First-principles data

DFT-PBEsol run on tetragonal Fe2Ni (space group I4/mmm, No. 139) finished: largest atomic moment = 2.38 μB, magnetisation = 1.91 T, size of the spin polarisation at Fermi level = 18 %, lead of parallel spins over the best other order = 9 meV per magnetic atom
r²SCAN+U run on tetragonal TiV2O6 (space group P4_2/mnm, No. 136) finished: largest atomic moment = 0.83 μB, magnetisation = 0.26 T, lead of parallel spins over the best other order = 5.1 meV per magnetic atom
DFT (r2SCAN) run on CaReO3 (space group Pnma) finished: largest atomic moment = 1.23 μB, magnetisation = 0.00 T, lead of parallel spins over the best other order = -361 meV per magnetic atom
DFT (r2SCAN) run on Ta2Ru3 (space group I4/mmm) (remark: the magnetic order is undecided) finished: largest atomic moment = 0.26 μB, magnetisation = 0.07 T, size of the spin polarisation at Fermi level = 43 %, lead of parallel spins over the best other order = 1 meV per magnetic atom
DFT (r2SCAN) run on V2Mn2Fe2Si5 (space group Ibam) finished: largest atomic moment = 2.06 μB, magnetisation = 0.00 T, size of the spin polarisation at Fermi level = 0.00 %, lead of parallel spins over the best other order = -23 meV per magnetic atom
r²SCAN+rVV10 run on Bi2TcO5 (space group P4/ncc) finished: largest atomic moment = 1.25 μB, magnetisation = 0.00 T, lead of parallel spins over the best other order = -358 meV per magnetic atom
DFT (r2SCAN) run on CaCu2ZnO4 (space group P42/mmc) finished: largest atomic moment = 0.54 μB, magnetisation = 0.00 T, lead of parallel spins over the best other order = -71 meV per magnetic atom
r²SCAN+U run on monoclinic BaLaCoRuO6 (space group P2_1, No. 4) finished: largest atomic moment = 2.58 μB, magnetisation = 0.00 T, lead of parallel spins over the best other order = -17 meV per magnetic atom